First-principles data

HfZrO4 (Pc), Sr–N defect pair (Sr_Hf–N_O), polar orthorhombic phase, Hf and Zr in alternate (001) planes, charge 0, spin 1/2, on the O site with 2 Hf and 1 Zr at a mean 2.11 Å, about C1 symmetry, nucleus: Zr with 6 O at 1.99 to 2.26 Å and 1 N at 2.19 Å, 2.19 Å from the atom with the most spin by r²SCAN on HSE06 geometries -> quadrupolar coupling constant of ⁹¹Zr -35.4 MHz, local spin population from Voronoi analysis -0.011 electrons
monoclinic ZrO2, Ti–La defect pair (Ti_Zr–La_Zr), charge 0, spin 1/2, about C1 symmetry, nucleus: Zr with 7 O at 2.02 to 2.36 Å, 2.18 Å from the atom with the most spin by PBEsol on HSE06 geometries (remark: a lower, rearranged state exists) -> quadrupolar coupling constant of ⁹¹Zr -41.2 MHz, local spin population from Voronoi analysis -0.012 electrons